First-principles data

Within r²SCAN, cubic Ge (germanium) (Fd-3m) ((001)[110] shear loading, all other σ_ij = 0) is found to have a smallest germanium–germanium separation at maximum stress between atoms that were neighbours at zero strain of 2.39 Å and a max. Ge-Ge interatomic distance at max. stress (zero-strain neighbor list) of 2.65 Å.